Crystal & Space group & Case & Method & Result \\
\hline
Ba$_4$P$_2$FBr & P2/m & - & PBEsol & Debye temperature (elastic) 182.0 K \\
Rb5LiSOTe & P4mm & - & PBEsol & electron effective mass m* 0.35 m0 \\
SrZrPd$_2$ & P4/mmm & -1.5% biaxial strain in the (001) plane, other dimensions held & rev-vdW-DF2 & D(E) averaged from about 0.2 eV below to about 0.2 eV above E$_F$ 0.669 states/eV per atom; strain-induced change in total energy 6.081 meV/atom; mean in-plane stress (negative in compression) -2.983 GPa \\
LiSrCuCl$_5$F & P1 & - & r²SCAN & average distance d$_{avg}$ from Cl to the 2 nearest atoms 2.435 Å \\
Rb2MoCl4Br2 & I4/mmm & - & PBEsol & B$_0$ 14 GPa \\
P$_2$OS$_2$ & Cmc2$_1$ & on the lattice of As2OS2 & PBEsol & calculated bandgap energy 0.68 eV \\
Lu$_3$ScB$_8$ & P6/mmm & - & HSE06 & D(E) averaged from about 0.4 eV below to about 0.4 eV above E$_F$ 0.221 states/eV per atom \\
VGe$_2$ & P6$_2$22 & - & HSE06 & calculated bandgap energy 0.00 eV \\
BaAg2TiF8 & P2/m & -0.75% biaxial strain in the (100) plane & HSE06 & calculated bandgap energy 3.65 eV \\
ordered LaP$_{0.25}$As$_{0.25}$Sb$_{0.5}$ & P2/m & - & r²SCAN & cell volume per atom 31.9 Å³/atom \\
HfNbN$_2$ & P$\bar{3}$m1 & 2 + 2 superlattice & rMGGAC & D(E) averaged from about 0.4 eV below to about 0.4 eV above E$_F$ 0.232 states/eV per atom \\
BaIr$_2$Co & R3m & - & r²SCAN & total magnetic moment per atom 0.63 μ_B/atom \\